fluorine at a Σ5 coincidence-site-lattice symmetric tilt boundary in fcc Cu, (310) plane and [001] tilt axis, taking the place of copper atoms, 1.24 solute atoms per square nanometre
functional: r2SCAN + Landauer transport
remark: this method missed its lab check on pure metals' clean boundaries
ΔRA relative to the clean boundary: 0.107 fΩ m²
resistance–area product (RA): 0.260 fΩ m²
R̄: 22.9 %
area-normalized Landauer conductance: 0.8812 ×10¹⁵ S/m²